DFT results

We ran r²SCAN+U on titanium vanadium oxide (Ti$_2$VO$_4$) (space group Fdd2) (remark: without scattering by spins) and found that its lattice thermal conductivity along a at 300 K by the Boltzmann equation in r2SCAN+U is 9.64 W/(m K), its lattice thermal conductivity along b at 300 K by the Boltzmann equation in r2SCAN+U is 8.40 W/(m K), its lattice thermal conductivity along c at 300 K by the Boltzmann equation in r2SCAN+U is 12.83 W/(m K), its lattice thermal conductivity in its best direction at 300 K by the Boltzmann equation in r2SCAN+U is 12.83 W/(m K) and its mean lattice thermal conductivity with one isotope of each element at 300 K by the Boltzmann equation in r2SCAN+U is 10.35 W/(m K).